Calculated properties

1. Br2 I2 Nb1 (Immm), S dopant on an I site (site 1 of 2), substituted fraction x = 1/16: rVV10 total magnetic moment per cell 1 μ_B, maximum site-projected spin moment 0.297 μ_B
2. Au3Ag2In4 (P3m1), (11-20) surface, 9.0 Å film: WC work function Φ 4.28 eV
3. Al5 Rh1 Ru4 (P4/mmm), (101) slab, film thickness 8.7 Å: DFT (LDA) electronic DOS in a window of about ±0.2 eV centered on the Fermi energy 0.776 states/eV per atom
4. Ca1 Mg1 S2, (001) thin film, ca. 8 Å thick, in the ordered crystal's own setting, outermost Mg sites occupied by Mn: DFT-PBEsol maximum site-projected spin moment 4.237 μ_B
5. Mg1 Ni3 (P63/mmc): DFT-r2SCAN electronic DOS in a window of about ±0.2 eV centered on the Fermi energy 0.686 states/eV per atom, spin polarization near the Fermi level -61.01 %, maximum site-projected spin moment 0.549 μ_B
6. As2 Ge2 Sr1, neutral vacancy on the Ge sublattice in a sheet, calculated in a cell of 35 atoms: DFT-PBEsol calculated largest energy gap near the Fermi level 0.407 eV, calculated gap between the highest occupied and lowest unoccupied levels 0.000 eV
7. RbAgO2 (Cmcm): DFT-PBEsol mean atomic volume 21.0 Å3/atom
8. Mo1 S4 Se2 W2 (P-6m2), vanadium dopant on a Mo site, substituted fraction x = 1/4: r²SCAN+D3(BJ) lattice constant a 3.207 Å, c 19.45 Å, average nearest-neighbor distance at the 6-coordinate dopant site 2.457 Å, change in average atomic volume -0.427 %
9. Mo1 Se3 Te1 V1 (P3m1), Bi dopant on a vanadium site, substituted fraction x = 1/4: DFT (LDA) electronic DOS in a window of about ±0.4 eV centered on the Fermi energy 0.463 states/eV per atom, total magnetic moment per cell 0.001 μ_B, maximum site-projected spin moment 0.000 μ_B
10. Al3 Co2 Zn1 (P4/mmm), (101) slab, film thickness 5.5 Å: PET-OMat-S (machine-learned potential) surface energy 1.76 J/m²
11. Cu1 Ge1 P2 (I-42d): optB88-vdW (remark: doubtful: it includes the strain energy of another functional's geometry) formation enthalpy 0.02 eV atom⁻¹
12. TaMo2Se3S3 (Cm): r²SCAN+D3(BJ) average nearest-neighbor distance around Se (CN = 3) 2.548 Å, average nearest-neighbor distance around S (CN = 3) 2.418 Å
13. layered perovskite Sr2RuO4 (I4/mmm), Y dopant on a Ru site, substituted fraction x = 1/5: DFT-HSE06 electronic DOS in a window of about ±0.4 eV centered on the Fermi energy 0.246 states/eV per atom
14. Co1 Cu1 Pt2, (110) thin film, t ≈ 8 Å, outermost Co atoms replaced with Ir: DFT-HSE06 calculated bandgap 0.00 eV
15. Na1 O2 Y1 (C2/c), neutral Li interstitial, 32-atom cell, μi = μi(pure element): r²SCAN+rVV10 defect formation enthalpy ΔHf 2.72 eV
16. Cs1 H3 Na2 (Immm), (010) slab, film thickness 9.5 Å: BLYP+SOC calculated bandgap 3.13 eV
17. Al1 Cu4 Y5 (P4/mmm), (110) slab, film thickness 9.7 Å: vdW-DF3-opt2 (remark: doubtful: it includes the strain energy of another functional's geometry) surface energy 1.27 J/m²
18. BaVAsO6 (P312), neutral As interstitial, 27-atom cell: DFT-r2SCAN calculated largest energy gap near the Fermi level 1.083 eV, calculated gap between the highest occupied and lowest unoccupied levels 1.083 eV
19. Ge2 Nb1 Si14 Ta2 W5 (P4mm), dopants on mutually distant sites: HSE03 (remark: doubtful: it includes the strain energy of another functional's geometry) pair binding energy (negative = bound) -0.009 eV
20. Hf2 Nb1 S3 Te3 (P3m1), Ta dopant on a Nb site, substituted fraction x = 1/4: r²SCAN+SOC (remark: doubtful: it includes the strain energy of another functional's geometry) substitutional energy 0.14 eV
21. RbFeS2 (C2/c), (001) surface, 4.8 Å film: DFT-PBEsol CBM depth below vacuum 4.38 eV
22. ordered Si1.5Ge0.5C (Cm), (010) slab, film thickness 6.2 Å: DFT-r2SCAN average nearest-neighbor distance 1.763 Å, slab thickness d between the centres of the outermost atoms 4.917 Å, shortest interatomic distance 1.401 Å
23. Bi1 La4 Mg4 O2 Sb3 (Amm2): MACE-MPA-0 (machine-learned potential) vt (polycrystal) 2.153 km/s, θD from elastic constants 247.5 K
24. Zn3PbS4 (Pm-3m): WC (remark: doubtful: it includes the strain energy of another functional's geometry) enthalpy of mixing ΔH_mix from the Fm-3m end members PbS and ZnS 164.4 meV per atom